Computed values

Compound & Space group & System & Theory & Remark & Result \\
\hline
RuAl with 3% Ta for Al & - & - & VASP (PBEsol), unrelaxed & - & anti-phase boundary (APB) energy on the primary slip plane 1041 mJ/m²; APB energy on the cross-slip plane 1357 mJ/m²; lattice parameter change on solute addition 0.385 % \\
Ge:Ga ([Ga] = 10^19.84 cm⁻³) grown at 880 °C & - & - & HSE (25% exact exchange in Si, 33% in Ge) defect energies with mass action & in holes, at the solubility limit & common logarithm of the doping limit per cubic centimetre 20.71 \\
Si(111) terminated with 2/3 P and 1/3 CN & - & - & our DFT code (r²SCAN) & - & ionisation energy 7.34 eV; electron affinity 6.58 eV \\
Sr3Pd2As2 & C2/m & (001) surface & r²SCAN & - & specific surface energy 0.55 J/m² \\
ZnAc2GeO6 & Fm-3m & - & r²SCAN & - & volume per atom 12.4 Å^3/atom \\
Pd2CaGe2 & I4/mmm & (101) slab & r²SCAN+rVV10 & - & specific surface energy 1.26 J/m² \\
GaAs doped to 10^20.44 cm⁻³ with zinc, grown at 1000 °C in 10^−1 bar of hydrogen with the anion chemical potential a fraction 0.8 of the way from the anion-poor to the anion-rich limit, and subsequently annealed at 550 °C & - & - & our DFT code (r²SCAN) & - & log10 p (cm^-3) 20.44; thermal ionisation energy of the acceptor 0.0222 eV; solute supersaturation Δμ -0.205 eV \\
O_3c vacancy with one Sc neighbor in HfO2 under Δμ(O) = −3 eV & - & - & HSE06 & - & first-electron relaxation energy 1.18 eV; optical trap depth of the first electron 2.92 eV; E_bind 0.913 eV \\
Li2BeO2 & I-42d & - & G0W0@r²SCAN & - & minimum direct band gap E_g (G0W0 on r2SCAN) 9.98 eV; energy difference between the lowest direct and fundamental quasiparticle gaps (G₀W₀, r²SCAN starting point) 0.00 eV \\
WS2, doped with 10^19.3 cm⁻³ Nb, grown at 1100 °C with anion share 0.9 & - & - & VASP (PBEsol) & an upper limit & compensating charge density (log10 of the value in cm⁻³) 12 \\
FrSbO3 & R-3 & (0001) slab & r²SCAN+rVV10 & - & semi-local DFT ionization potential (IP) 4.02 eV; depth of the conduction band minimum below the vacuum level in semilocal DFT 0.71 eV \\
Mg2GaSbO6 & R3 & - & r²SCAN+rVV10 & - & volume per atom 10.3 Å^3/atom \\